Computed values

With r2SCAN+rVV10, we obtain for orthorhombic Cs2TeOF4 (Cmcm) a dimensionless Fröhlich parameter α (electrons) of 10.58, a ⟨ħω_LO⟩ of 30 meV and a static dielectric constant used in the polaron calculation of 7.3.